compound	theory	DOS near E_F (about ±0.4 eV) [states/eV per atom]
Pt	SCAN	1.391